Simulation summary

* clean W(110) surface, reaction [C5H7O2]* + Hf(MeCp)2Me2 → Me* + [C5H7O2]Hf(MeCp)2Me* (Hf(MeCp)2Me2 = dimethylbis(methylcyclopentadienyl)hafnium) at a full inhibitor layer of acetylacetone (enol) (bound by Hacac → C5H7O2* + ½ H2; 2.7 per nm²), simulation cell cross-section 1.48 nm²: r2SCAN+rVV10 (remark: an unconfirmed saddle) TS bond length of the reacting Hf–O pair 2.29 Å, TS bond length of the reacting Hf–C pair 2.78 Å, TS bond length of the reacting C–W pair 2.76 Å